Nb2In5 (space group P4/mbm) by DFT (PBEsol) -> elastic constant C33 234.9 GPa, elastic constant C44 60.60 GPa, Poisson's ratio (Hill average) 0.247, longitudinal speed of sound in a polycrystal 4.686 km/s, transverse speed of sound in a polycrystal 2.718 km/s, elastic Debye temperature 325.0 K
HfGaAl (space group P4/nmm), (100) surface, 9.6 Å film by DFT (LDA) -> work function 4.42 eV
Sc8Ru2Al (space group Cm), Y-for-Sc substitution (5-fold site), 1 out of 24 by hybrid DFT (HSE06) -> substitution energy 0.19 eV
NiTa2F12 (space group P-1) by rVV10 -> lowest optical phonon at the zone centre (negative if imaginary) 65.03 cm⁻¹
PtPd6Cu (space group Fm-3m), neutral Pd vacancy defect, 32-atom simulation cell by DFT (r2SCAN) -> mean outward shift of the defect site's first shell of neighbours -0.052 Å, largest shift of a host atom 0.077 Å
TiIn, slab cut parallel to the (001) plane, ~10 Å thick ({10-10} of the parent hexagonal lattice), outermost In replaced by Cd by PBEsol+DMFT -> largest lasting moment of a d shell in the paramagnet 0.930 μB, largest instantaneous moment of a d shell 1.899 μB, mass enhancement of the quasiparticles 1.686
MnFe7 (space group Cmmm) by DFT (r2SCAN) (remark: doubtful) -> shear modulus (Hill average) 53.86 GPa, Young's modulus (Hill average) 144.5 GPa, Poisson's ratio (Hill average) 0.342, longitudinal speed of sound in a polycrystal 5.430 km/s, transverse speed of sound in a polycrystal 2.663 km/s, elastic Debye temperature 386.9 K
LaPt2SnP (space group P4/nmm) by DFT (r2SCAN) -> formation energy -1.07 eV/atom